DFT results

host O atom near the interface of a-Al₂O₃ on a-InGa₃Zn₂O₈ (1.2 Å into the amorphous Al2O3 from interface 2, total charge +1, reaction: O-H → H on another O, sought towards the channel's middle) was studied in HSE06 (remark: one path at one site in one model; not checked against measurements), where its ETS − EIS equals 0.90 eV.

a silicon dangling bond with two O back-bonds and one Si back-bond near the SiO₂/Si(001) interface (model no. 2) (0.9 Å into the amorphous SiO2 from interface 1, total charge 0, reaction: Si• + NH3 → Si-NH2 + H) was studied in HSE06 (remark: one path at one site in one model; the bonds that change differ from those named; the released atom ends up bonded, not free; not checked against measurements), where its energy of the transition state with respect to the neutral dangling bond plus free NH₃ equals 0.79 eV.

gaseous WF2Cl2 (name: dichlorodifluorotungsten) was studied in r2SCAN-D4//ωB97X-D3(BJ), where its singlet–triplet electronic energy gap (ES − ET) equals 0.10 eV.

Within GGA-PBEsol, off-center O on the Si site in TiSi₂ (Cmcm) (Si 4c site with nearest-neighbor Si at 2.38 Å) (remark: not checked against measurements) is found to have a defect formation energy relative to the lowest-energy O site at the Ti-rich limit where a native defect becomes spontaneous of 0.00 eV, a defect formation energy relative to the lowest-energy O site at the Si-rich limit where a native defect becomes spontaneous of 1.38 eV and a relative formation energy of O (most stable site = 0) at chemical potentials midway between the two limits of 0.00 eV.

Within LAK, Rh3Te8 (R-3) (r2SCAN structure) (remark: without dispersion, so weakly bound layers or chains may lie too far apart) is found to have a specific Sharvin conductance, (0001) plane of 0.103 ×10¹⁵ S/m², a specific Sharvin conductance, (101̄0) plane of 0.226 ×10¹⁵ S/m², a specific Sharvin conductance, (112̄0) plane of 0.225 ×10¹⁵ S/m² and a specific Sharvin conductance, (101̄1) plane of 0.196 ×10¹⁵ S/m².

the reactant complex of the gas-phase reaction HfI4 + cyclo[OSiH2OSiH2OSiH2] → Hf(OSiH2OSiH2OSiH2I)I3 (singlet; second reactant: a molecular model of a siloxane ring of three Si; surface modeled: silica) was studied in PBE0-D3(BJ)//ωB97X-D3(BJ) (remark: not checked against measurements), where its enthalpy minus the summed enthalpies of the isolated reactants, all at 298 K equals -33.4 kJ/mol.

Within scalar-relativistic r2SCAN, an isolated neutral Mo–Sn atom pair (sign convention: + for a positive Sn end, state: lowest found) is found to have a net electric dipole at a pair distance of 0.35 Å of -1.13 D, a net electric dipole at a pair distance of 0.4 Å of -2.63 D, a net electric dipole at a pair distance of 0.45 Å of -3.41 D, a net electric dipole at a pair distance of 0.5 Å of -3.78 D, a net electric dipole at a pair distance of 0.6 Å of -5.23 D and a net electric dipole at a pair distance of 0.7 Å of -4.95 D.

Within r2SCAN + T-matrix and Boltzmann transport, a Zn-on-Al substitution in zinc-blende AlAs ([defect] = 1×10²⁰ cm⁻³, q = -1, ignoring scattering from mobile carriers) (remark: this method missed its lab check on dopants that give free carriers) is found to have a κL (300 K, defect mass perturbation only) of 66.5 W m⁻¹ K⁻¹.

Within r2SCAN with HSE06 band edges, a Zn-on-C substitution in 4H-SiC (P6₃mc) (substitutional site 2b, coordination number 4 with Si ligands, mean bond length at the site 1.88 Å) (remark: the host's gap may be too narrow) is found to have an ε(2+/1+) − Ev of 1.00 eV, an Ec − ε(2+/1+) of 2.14 eV, an ε(1+/0) − Ev of 1.72 eV, a donor ionization energy (1+/0) of 1.41 eV, an acceptor ionization energy (0/1-) of 2.37 eV and an Ec − ε(0/1-) of 0.76 eV.

a substrate-free HfO₂ film 5 cation layers thick, cut parallel to the (101) plane of the tetragonal P42/nmc crystal (reference cell for hkl: 3.6 × 3.6 × 5.2 Å, adsorbate loading per face: 4 H₂O per 45 Å²) was studied in r2SCAN+rVV10 (remark: not checked against measurements; it may have no barrier to the lower form; some molecules are loosely bound and turn easily; sensitive to the arrangement of H; only metastable), where its CN_eff (cation layer 1 from the higher-E_vac side) equals 6.6, its CN_eff (cation layer 2 from the higher-E_vac side) equals 6.5, its CN_eff (cation layer 3 from the higher-E_vac side) equals 6.6, its CN_eff (cation layer 4 from the higher-E_vac side) equals 6.5 and its CN_eff (cation layer 5 from the higher-E_vac side) equals 6.5.

δ-Al₃Ni₂ was studied in PBEsol + Boltzmann transport (remark: the same calculation in r2SCAN missed its lab check), where its electron mean free path λ along a at 295 K, from the ρλ product and the phonon-limited resistivity equals 25.7 nm, its electron mean free path in the c direction at 295 K, as the ρλ product over the electron-phonon resistivity equals 28.8 nm, its current-weighted electron mean free path along the a axis at 295 K equals 27.8 nm and its current-weighted electron MFP along c at 295 K equals 32.1 nm.

the aqueous cleavage of the Si-O bond of Si(OH)3-OAl(OH)3⁻ (a cluster model of a silicate of Al) by water (helped by H3PO4) (extra explicit waters: 3, etchant: 1 M, mechanism: associative) was studied in ωB97M-V/SMD//B3LYP-D4 (remark: this method missed its lab check; includes the metal's uptake of water; the metal may hold too few waters; forms with a further bridge, which can be much lower, were left out), where its electronic energy change from the isolated reactants to the product complex equals -70.7 kJ/mol.

V₂Nb₄Si₅ (Ibam) (crystal structure from r2SCAN, cell edges c, a, b in order of increasing length) was studied in LAK, where its ⟨vF⟩ equals 2.96 ×10⁵ m/s.

An O atom (bonded to 2 In and 1 Ga; 3.97 Å from the defect) at interstitial H (charge +1; as a hydroxyl; nearest metals Ga at 2.4 Å, In at 2.7 Å, Ga at 2.8 Å, Zn at 2.9 Å and In at 3.5 Å) in amorphous InGaZnO4 of low density (5.53 g/cm³) was studied in r²SCAN (remark: not checked against measurements; a learned potential made the glass; without the cell's charged background, about 0.2 eV higher per unit of positive charge; with the core hole its sign may differ), where its initial-state contribution to the O 1s binding energy shift from the average over O atoms in the defect-free film equals -0.13 eV and its initial-state O 1s core-level binding energy shift relative to the same atom in the defect-free structure equals 0.18 eV.

the clean Mo(100) surface after uptake of 30.3 F atoms/nm² (0.79 nm² surface cell) was studied in r2SCAN+rVV10 (remark: a rebuilt layer, which a real surface needn't reach; its electronic state is in doubt; r2SCAN+rVV10's magnetism here may be an artefact), where its back-bond scission count per cell equals 24.

Within r2SCAN+rVV10, the etch step *CuCl + *Cl → CuCl2(g) (the Cu is an adatom, and takes Cl from the terrace) on Cu(100) with 5.9 Cl per nm² on its terrace (1.01 nm² cell) is found to have a Bader charge of the reacting Cl at the TS of -0.56 e.

Within r²SCAN, germanium-doped wurtzite GaN (12.5% of the cation sites) with 4.17% compensating cation vacancies (unstressed single-domain crystal, disorder represented by a single Ga₄₀Ge₆N₄₈ quasirandom cell) (remark: the same calculation in r2SCAN+rVV10 missed its lab check) is found to have a piezoelectric strain constant d33 of 2.6 pm/V, a piezoelectric strain constant d31 of -1.3 pm/V, a piezoelectric strain constant d15 of -3.0 pm/V and an effective d33,f of a film clamped by its substrate, along c of 2.03 pm/V.

an unsupported 8-cation-layer (010) slab cleaved from ferroelectric o-ZrO₂ (Pca21) (polar axis ∥ c, adsorbate-free) was studied in r2SCAN+rVV10 (remark: not checked against measurements), where its average metal–oxygen bond distance for surface O bonded to 2 cations equals 1.99 Å, its avg. Bader charge of surface O (CN = 2) equals -1.23 e, its average metal–oxygen bond distance for surface O bonded to 4 cations equals 2.23 Å and its avg. Bader charge of surface O (CN = 4) equals -1.38 e.

Within ωB97M-V//ωB97X-D3(BJ), removal of one neutral chlorine atom from MgHCl⁺ in vacuum to leave MgH⁺ (remark: not checked against measurements) is found to have a dissociation energy at 0 K of 1.35 eV.

aqueous Si(OH)-O at a bridgehead of the cage Si(OSiH2O)3SiH (prior to attack on the bond marked by the dash) was studied in B3LYP-D4/C-PCM, where its Si-O bond distance (bond to the leaving group) equals 1.628 Å.

Dicarbonyl(methylcyclopentadienyl)(nitrosyl)molybdenum adsorbed on a full inhibitor layer of acetic acid (bound by AcOH + NH2* → C2H3O2* + NH3; 4.3 per nm²) on a-Si₃N₄ with 4.3 NH₂/nm² and 4.3 NH/nm² (lateral cell area 1.16 nm², under 10 Pa of gas) was studied in transition-state theory on r2SCAN+rVV10 (remark: not checked against measurements; one patch of a glass that a learned potential made; the slab has a lower form; with estimated vibrations), where its log10 θ_mol,eq (fractional, non-reactive) at 250 °C equals -6.3.

The initial uptake of trimethylaluminium after the inhibitor aniline (100 Pa; a layer with a one-molecule gap in each cell wherever it stays) on bare Ru(0001) as against amorphous Al₂O₃ with 7.2 × 10¹⁴ OH/cm² (p_precursor = 10 Pa) was studied in transition-state theory on optB88-vdW//r2SCAN+rVV10 (no better than guessing on published processes) (remark: r2SCAN+rVV10 missed its lab check on sticking probabilities; first steps on ideal surfaces, not a film's selectivity; one patch of a glass that a learned potential made; the slab has a lower form; this approach missed its lab check on selectivity; uptake on Ru(0001) may be too high), where its log10 of the uptake selectivity for Ru(0001) over Al₂O₃ (ratio of rates) at 150 °C equals 0.0.

Within r²SCAN, an O atom (bonded to 2 Ga and 1 Zn; 3.92 Å from the defect) at an O vacancy (charge 0; the missing O was bonded to 3 Ga; nearest metals Ga at 1.4 Å, Ga at 1.6 Å, Ga at 2.3 Å, Ga at 3.4 Å and Zn at 3.4 Å) in amorphous gallium-zinc oxide (2:1 Ga:Zn) (remark: not checked against measurements; a learned potential made the glass; with the core hole its sign may differ) is found to have an initial-state contribution to the O 1s binding energy shift from the average over O atoms in the defect-free film of 0.15 eV and an initial-state O 1s core-level binding energy shift relative to the same atom in the defect-free structure of 0.03 eV.

Within r²SCAN, an O atom (bonded to 2 In and 1 Ga; to 3 In and 1 Ga without the defect; 2.65 Å from the defect) at an O vacancy (charge +2; the missing O was bonded to 3 In and 1 Ga; nearest metals Ga at 2.1 Å, In at 2.3 Å, In at 2.4 Å, In at 2.8 Å and Zn at 2.9 Å) in In-Ga-Zn oxide (amorphous, 3:2:1 metal atomic ratio) (remark: not checked against measurements; a learned potential made the glass; includes a lasting rearrangement of the glass; without the cell's charged background, about 0.2 eV higher per unit of positive charge; with the core hole its sign may differ) is found to have an initial-state contribution to the O 1s binding energy shift from the average over O atoms in the defect-free film of 0.08 eV and an initial-state O 1s core-level binding energy shift relative to the same atom in the defect-free structure of -0.23 eV.

self-trapped holes (a peroxide at charge +2) in amorphous In-Ga-Zn oxide (In:Ga:Zn = 3:1:2) (on atoms within a few Å of an O site at the top of the valence band, originally bonded to Zn at 1.86 Å, Zn at 1.92 Å, Zn at 1.96 Å, Fermi level at the conduction band minimum, against the perfect film) was studied in HSE06 (remark: a learned potential made the glass; not checked against measurements, and a related check on crystals missed; one site in one model), where its formation energy in charge state +2 equals 2.52 eV.

Within r²SCAN, a near-interface Ge dangling-bond defect backed by one Ge and two Si at SiO₂ on relaxed Si₀.₅Ge₀.₅(001) (1.4 Å into the Si0.5Ge0.5 from interface 1, total charge 0, reaction: Ge• + H2 → Ge-H + H) (remark: one path at one site in one model; the released atom ends up bonded, not free; the same calculation in HSE06 missed its lab check) is found to have an ETS − EIS of 1.32 eV, a reverse energy barrier of 0.93 eV and an EFS − EIS of 0.39 eV.

Within harmonic transition-state theory on optB88-vdW//rev-vdW-DF2, the reaction RhCp(CO)2* → Rh(CO)2* + (Cp)* on Rh(111) precovered with 12.7 H per nm² (surface cell area 1.57 nm²) (remark: the same calculation in rev-vdW-DF2 missed its lab check on clean surfaces' barriers; DFT didn't follow the whole path; may be too fast, as any rise to the separated fragments isn't counted) is found to have a decadic logarithm of the forward rate coefficient in s⁻¹ at 200 °C of 6.8, a decadic logarithm of the forward rate coefficient in s⁻¹ at 300 °C of 7.8, a decadic logarithm of the forward rate coefficient in s⁻¹ at 400 °C of 8.6 and a log10 of the probability of reaction per impinging gas molecule at 300 °C, provided the layer does not block it of 0.0.

Within r2SCAN+rVV10//rev-vdW-DF2, Si₂Cl₆* dissociation to SiCl₂SiCl₃* + Cl* over Si-terminated TiSi(210) (lattice constants b < c < a) (remark: the same calculation in rev-vdW-DF2 missed its lab check; DFT didn't follow the whole path; the saddle is mainly another motion than the bond's breaking) is found to have an activation energy from the adsorbed reactant of 0.18 eV and an ETS relative to the gas-phase reactant of -0.81 eV.

Within r2SCAN on r2SCAN+rVV10 geometries, a surface O atom (bonded to 3 Al; 3.0 Å below the adsorbate-free surface's top heavy atom) beside reacted SiMe3Cl (split into C3H9Si (on O) and Cl (with no bond to the surface)) on amorphous Al2O3 with 7.2 OH per nm² (coverage 0.90 per nm²) (remark: one small patch, and a learned potential made the glass; the surface is metastable, as it has a lower form; other products may be lower) is found to have a ground-state Bader charge of O of -1.66 e and an O Bader charge (core-hole state, incl. hole charge) of -0.93 e.

Within r2SCAN with HSE06 band edges, a Zn-on-Al substitution in luzonite Ga₀.₇₅Al₀.₂₅As (atomically ordered alloy) (remark: this method missed its lab check) is found to have a most positive stable charge of 0.00 e and a lowest value of q among the stable charge states of -1 e.

Al₂Ti₅C₃ MAX phase (r2SCAN-optimized geometry) was studied in GGA-PBEsol, where its resistivity–mean free path product for transport along a, constant-λ approximation equals 13.8 ×10⁻¹⁶ Ω m², its ρ₀λ product along c (constant mean free path approximation) equals 75.0 ×10⁻¹⁶ Ω m² and its resistivity-mean free path product ρλ in the constant-λ approximation (from the orientationally averaged conductivity) equals 19.0 ×10⁻¹⁶ Ω m².

Al_2 on clean W-terminated WC(0001) (most stable configuration found, no reaction with the surface) was studied in RPBE (remark: the same calculation in r2SCAN+rVV10 missed its lab check), where its Eb/n relative to isolated adatoms (positive = attractive) equals 0.43 eV, its dissociation energy for loss of one atom as an isolated adatom equals 0.86 eV, its E_form per atom (vs. bulk metal) equals -0.05 eV and its energy released per atom on forming the adsorbed cluster from free gas-phase atoms (positive if exothermic) equals 3.21 eV.